crystal  symmetry  method  remark  result
CoV–HfSiO4 interface  -  r2SCAN meta-GGA  a learned potential made the glass; this method failed a lab check: effective work function on HfO₂  metal gate effective work function 4.16 eV
MgF2(101) on ZnPtF6(11-20), coincidence cell 2  -  r²SCAN+rVV10 with HSE06 band edges  -  valence band lineup (MgF2 measured from ZnPtF6) -1.00 eV; conduction band lineup (MgF2 measured from ZnPtF6) 4.36 eV
NiAl on CdSe(10-10)  -  r2SCAN meta-GGA  -  interfacial energy 1.27 J m⁻²
Tl7Ca2Cd12Te9F17  P-4m2  r²SCAN+rVV10  -  calculated density 6.49 g/cm^3; decomposition energy (negative if stable) 38 meV per atom; atomization energy per atom 3.32 eV/atom
film of PdTe(10-10) on CrO2(110)  -  r²SCAN+rVV10  -  work of separation W_sep 0.697 J m⁻²; smallest cross-interface atomic separation 1.91 Å; work function of PdTe minus that of CrO2 -1.08 eV
Fm-3m Ir(111) on P42/mnm TiO2(101)  -  r²SCAN+rVV10  this method failed a lab check: work of separation  work of separation W_sep 1.79 J m⁻²
film of Fe(110) on GaF3(10-14)  -  r²SCAN+rVV10  -  smallest cross-interface atomic separation 2.00 Å; interfacial dipole -2.79 eV
Pm-3m PrCd(111) on P21/c ZrO2(110)  -  r²SCAN+rVV10  -  smallest cross-interface atomic separation 2.34 Å; interfacial dipole -0.00440 eV